Computed values

## rhombohedral SrThBr6 (#148)
PET-MAD-S 1.6 (machine-learned potential) results
remark: without LO-TO splitting
top optical phonon: 185 cm-1

## tetragonal BeSeO4 (beryllium selenate) (#82)
MACE-MPA-0 (machine-learned potential) results
remark: without LO-TO splitting
top optical phonon: 845 cm-1

## trigonal Mg3Cd3S5Se (#156)
r²SCAN results
remark: without LO-TO splitting
top optical phonon: 382 cm-1

## orthorhombic In2Ga2AsSb3 (#25), +2% biaxial strain in the (100) plane, other dimensions held
r²SCAN results
remark: without LO-TO splitting
top optical phonon: 216 cm-1

## rhombohedral Pb3ZnSTe3 (#160), on the lattice of Pb3CdSTe3
r²SCAN results
remark: doubtful: the cells may differ in a second way, such as a distortion that only some of them made, so their differences needn't come from the stated change; without LO-TO splitting
top optical phonon: 192 cm-1

## orthorhombic Co4CuAgAl2 (#65)
PBEsol results
remark: without LO-TO splitting
top optical phonon: 347 cm-1

## SrNb2Ir2 (I4/mmm)
PBEsol results
remark: without LO-TO splitting
top optical phonon: 247 cm-1

## Ge5Sn (Imm2)
r²SCAN results
remark: without LO-TO splitting
top optical phonon: 284 cm-1

## orthorhombic NiAu2CuSn2 (#71), +1.5% uniaxial strain along [001]
PET-OMat-S (machine-learned potential) results
remark: without LO-TO splitting
top optical phonon: 177 cm-1

## monoclinic Cd2Hg2ZnSe5 (#8), +0.75% biaxial strain in the (001) plane
PET-OMAD-S (machine-learned potential) results
remark: without LO-TO splitting
top optical phonon: 206 cm-1

## tetragonal KRb3Ag4Se4 (#107), +5.4% shear strain between [001] and [110]
r²SCAN results
remark: without LO-TO splitting
top optical phonon: 142 cm-1

## tetragonal GaIn2As2Sb (#119)
PBEsol results
remark: without LO-TO splitting
top optical phonon: 228 cm-1